According to r2SCAN meta-GGA, an O atom (bonded to 1 In, 1 Ga and 1 Zn; 2.77 Å from the defect) at an O vacancy holding one H (charge +1; as H on metal; the missing O was bonded to 1 Ga and 2 Zn; nearest metals Ga at 1.7 Å, Zn at 2.2 Å, Zn at 2.3 Å, Ga at 3.2 Å and Ga at 3.4 Å) in amorphous InGaZnO4 (a-InGaZnO4) (remark: such values missed their lab check; a learned potential made the glass) has a nuclear quadrupole coupling constant C_Q of ¹⁷O of 5.23 MHz and an electric field gradient asymmetry parameter of 0.31.